DFT results

[a collision-limit estimate on PBE0-D3(BJ)] gas-phase reaction AlH2(OMe) → AlH(OMe) + H (remark: not checked against measurements): common logarithm of an upper bound on the high-pressure-limit rate constant in s⁻¹ at 200 °C = -20.0, common logarithm of an upper bound on the high-pressure-limit rate constant in s⁻¹ at 300 °C = -13.6, common logarithm of an upper bound on the high-pressure-limit rate constant in s⁻¹ at 400 °C = -9.1
[a collision-limit estimate on PBE0-D3(BJ)] gas-phase reaction Cu(dmae)2 → Cu(dmae) + dmae, dmae: 2-dimethylaminoethoxo (remark: not checked against measurements): common logarithm of an upper bound on the high-pressure-limit rate constant in s⁻¹ at 200 °C = -16.6, common logarithm of an upper bound on the high-pressure-limit rate constant in s⁻¹ at 300 °C = -9.9, common logarithm of an upper bound on the high-pressure-limit rate constant in s⁻¹ at 400 °C = -5.3